formula & symmetry & method & result \\
\hline
Fe2LiRbCl6 & P1, No. 1 & r2SCAN+U+rVV10 shifted to the HSE06 gap & refractive index for 589 nm light polarised at an angle of 28° to the b-axis 1.72; refractive index at 589 nm at 36° to the c axis 1.73; refractive index for 589 nm light polarised at an angle of 39° to the a-axis 1.75 \\
Zn6Au6Y & Immm, No. 71 & r2SCAN & ε1 at 633 nm -14; dielectric loss factor ε″ at 633 nm wavelength 18 \\
Pu2Cs3Cl7 & I4/mmm, No. 139 & r2SCAN+rVV10 & ΔHf -2.29 eV per atom \\
Zr4Rh5Ir & C2/m & r2SCAN & orbital-resolved DOS at EF for Zr 4d (eV⁻¹ per Zr atom) 0.34; orbital-resolved DOS at EF for Rh 4d (eV⁻¹ per Rh atom) 0.31; orbital-resolved DOS at EF for Ir 5d (eV⁻¹ per Ir atom) 0.33 \\
Zn9Ni4Y11 & Cmmm, No. 65 & r2SCAN & average Y Bader charge 1.46 e; average Ni Bader charge -1.42 e; average Zn Bader charge -1.16 e \\
Ni3Nb2B2 & Cmmm, No. 65 & r2SCAN & interband part of Im ε(ω) at a photon energy of 3 eV 19; interband part of Im ε(ω) at a photon energy of 5 eV 8.7 \\
C14H15ClCuN2O7 & P-1, No. 2 & r2SCAN+rVV10 & magnitude of e²qQ/h at the Cl site 25.9 MHz; highest pure quadrupole resonance frequency of chlorine 13.0 MHz \\
GaHf3CN & P-3m1, No. 164 & r2SCAN & average volume of hafnium atoms by Bader partitioning 12.8 Å³; average volume of gallium atoms by Bader partitioning 22.9 Å³; average volume of carbon atoms by Bader partitioning 13.6 Å³; average volume of nitrogen atoms by Bader partitioning 12.2 Å³ \\
Mn2Sc & Cmcm, No. 63 & r2SCAN & relative change in magnetic moment per unit volumetric strain, (dM/M)/(dV/V) 1.01; bulk modulus of elasticity 65.7 GPa \\
ZnAuHf4 & P4/mmm, No. 123 & r2SCAN & electronic density of states N(EF) with SO coupling 0.55 per eV per atom \\
InMgY2 & P4/mmm, No. 123 & r2SCAN & spectral width of the hyperbolic regime 0.07 eV; mean imaginary part of the interband dielectric function from 800 to 2500 nm 25 \\
NiLi5Cl8 & Cmmm, No. 65 & r2SCAN+U & paramagnetic Curie temperature θp 4.6 K \\
Y2Pt5Zn5 & Pmmm & r2SCAN & absorption cross section per unit volume of a small sphere in water from 400 to 700 nm 25 μm²/μm³; absorption cross section per unit volume of a small sphere in water from 700 to 1350 nm 4.6 μm²/μm³ \\
CoNi9Rh2 & P4/mmm & r2SCAN & stiffness coefficient c11 308 GPa; stiffness coefficient c12 173 GPa; stiffness coefficient c13 180 GPa; stiffness coefficient c33 306 GPa; stiffness coefficient c44 143 GPa; stiffness coefficient c66 131 GPa \\
Rh2CrTi3 & P4/mmm, No. 123 & r2SCAN & average volume of titanium atoms by Bader partitioning 10.0 Å³; average volume of chromium atoms by Bader partitioning 16.4 Å³; average volume of rhodium atoms by Bader partitioning 20.1 Å³ \\
PdPbCl4 & I-4m2, No. 119 & r2SCAN+rVV10 shifted to the HSE06 gap & calculated onset–gap separation (E_onset − E_gap) 0.74 eV; energy at which direct absorption first reaches 10 per micrometre 4.42 eV; direct absorption coefficient at 589 nm 0.00 per μm; limiting efficiency of a 0.5-micrometre-thick solar cell based on the direct absorption spectrum 2.1 % \\
V5Ni & Cmmm & r2SCAN & net spin moment 0.03 Bohr magnetons per atom \\
CaSnSiO5 & C2/c & r2SCAN & m*_DOS (electrons) 0.44 mₑ; 300 K effective density of conduction-band states NC 7.4e+18 per cm³; energy separation between the two lowest conduction bands 2.56 eV; valence-band hole effective mass 3.0 mₑ; hole density-of-states effective mass 6.8 mₑ; effective valence band density of states (300 K) 4.4e+20 per cm³ \\
Ca3LaSn12 & P4/mmm & r2SCAN & 5d orbital population per La atom (occupied states) 2.4; occupied La 5d band centre relative to EF -2.93 eV; 4f orbital population per La atom (occupied states) 0.2; occupied La 4f band centre relative to EF -1.34 eV; 5s orbital population per Sn atom (occupied states) 1.6; occupied Sn 5s band centre relative to EF -6.98 eV \\
TlPdGd & P-62m, No. 189 & r2SCAN & ΔHf -0.69 eV per atom \\
Na3Ba2NpSe6 & C2/m & r2SCAN+rVV10 & atomic volume 29.3 Å³/atom \\
Zr4HfSc & Immm, No. 71 & r2SCAN & stiffness coefficient c11 185 GPa; stiffness coefficient c12 37.0 GPa; stiffness coefficient c13 57.8 GPa; stiffness coefficient c22 218 GPa; stiffness coefficient c23 36.5 GPa; stiffness coefficient c33 186 GPa \\
AuGe3Te4 & Amm2, No. 38 & r2SCAN+rVV10 & reflectance at 450 nm 75 %; reflectance at 550 nm 73 %; reflectance at 633 nm 72 %; reflectance at 650 nm 72 % \\
Zn4Mg4Ba & P42/nmc, No. 137 & r2SCAN & bulk elastic modulus 40 GPa \\